Computed values

niobium iron antimonide half-Heusler; rVV10; local spin moment on Nb: 0.00 μB; local spin moment on Fe: 0.00 μB
C14 NbMn$_2$; r²SCAN+D3; local spin moment on Nb: 0.00 μB; local spin moment on Mn: 2.89 μB
Cr3Si-type triniobium aluminide; LAK; local spin moment on Nb: 0.21 μB
A15 Nb$_3$Au; revPBE; local spin moment on Nb: 0.00 μB
Nb-Co compound NbCo$_3$ (P6$_3$mc); rVV10; local spin moment on Nb: 0.23 μB; local spin moment on Co: 1.39 μB
C15 NbCr$_2$; DFT (LDA); local spin moment on Nb: 0.00 μB; local spin moment on Cr: 0.00 μB
lacunar spinel GaNb$_4$S$_8$; PBE+D3; local spin moment on Nb: 0.00 μB
C15 NbCo2 (Fd-3m); rev-vdW-DF2; local spin moment on Nb: 0.00 μB; local spin moment on Co: 0.00 μB
C14 Laves phase NbFe2 (P63/mmc); B3LYP; local spin moment on Nb: 0.50 μB; local spin moment on Fe: 2.93 μB